| crystal | symmetry | system | theory | result | observed |
|---|---|---|---|---|---|
| YPd2Ga2 | I4/mmm, #139 | - | r2SCAN | reflectance (λ = 450 nm) 34 %; reflectance (λ = 550 nm) 61 %; reflectance (λ = 633 nm) 69 %; reflectance (λ = 650 nm) 71 % | - |
| SrCa7Mn7TiO24 | R3m, #160 | - | r²SCAN+U | absolute difference between majority- and minority-spin VBM energies 0.05 eV; CBM offset between the two spin channels 0.00 eV | - |
| YZrAs2 | P4/mmm | - | r2SCAN | average Y Bader charge 1.75 e; average Zr Bader charge 1.73 e; average As Bader charge -1.74 e | - |
| Ac3US7 | Cmcm, #63 | - | r²SCAN+rVV10 | magnitude of m_s(U) with SOC 1.08 μB | - |
| Ru6Cu3Sb8 | P-3m1, #164 | 99Ru Mössbauer spectrum | r2SCAN | average isomer shift relative to Ru metal -0.54 mm/s | - |
| RbTl2UCl8 | P2/m, #10 | - | r²SCAN+rVV10 | electron effective mass m* 17.00 m0 | - |
| HfZr2 | Cmcm, #63 | - | r2SCAN | reflectance (λ = 450 nm) 60 %; reflectance (λ = 550 nm) 62 %; reflectance (λ = 633 nm) 60 %; reflectance (λ = 650 nm) 60 % | - |
| K2BaHg2Se4 | C2/m, #12 | - | HSE06 | calculated electronic band gap 1.53 eV | - |
| Rh2FeAl | Fm-3m | - | r2SCAN | volume dependence of the magnetic moment, ∂ln m/∂ln V 0.39; K 213 GPa | - |
| Cs2NaBiCl6 | R-3, #148 | - | r²SCAN+rVV10 shifted to the HSE06 gap | static refractive index n(0) 1.81; high-frequency relative permittivity 3.26; n at 589 nm 1.85; Δn (long-wavelength limit) 0.002; Δn at 589 nm 0.002; Abbe number V_d 26 | - |
| Sc2Ir6B | Fm-3m, #225 | - | r2SCAN | volume per atom 14.3 Å3/atom | - |
| RbInBiH | R3m | - | r²SCAN+rVV10 | nearest-neighbour In–H distance 1.83 angstrom; nearest-neighbour Rb–H distance 2.90 angstrom; nearest-neighbour In–Bi distance 2.92 angstrom | - |
| CdO | R3m | - | r2SCAN | ΔE_f -1.17 eV atom⁻¹ | CdO (monteponite, Fm-3m): formation enthalpy -61.7 kcal/mol (298 K) |
| AgAl5Te8 | C2 | - | r²SCAN+rVV10 | C11 63.2 GPa; C12 28.4 GPa; C13 12.6 GPa; C22 52.8 GPa; C23 28.6 GPa; C33 63.0 GPa | - |
| CsTiSnCl6 | C2, #5 | - | HSE06 | size of the largest magnetic moment inside any titanium atomic sphere 0.82 μB | - |
| Cm4Rh3Cu | Pmm2, #25 | - | r2SCAN | nearest-neighbour Rh–Cu distance 2.63 angstrom; Cm–Rh nearest-neighbor distance 2.83 angstrom | - |